DFT results

We ran r2SCAN+rVV10 on the etch step COF2(g) → COF (on 1 La and 1 O) + F (on 3 La), with the surface's La-O formed (COF2 breaking its C-F bond) on bare hexagonal La2O3(0001) (1.20 nm² cell) (remark: the saddle covers only a later part of the step; charges from the smooth valence density) and found that its Bader effective charge of the reacting La atom at the reaction's saddle point is 2.13 e, its Bader effective charge of the reacting O atom at the reaction's saddle point is -1.33 e, its Bader effective charge of the reacting C atom at the reaction's saddle point is 2.33 e and its Bader effective charge of the reacting F atom at the reaction's saddle point is -0.68 e.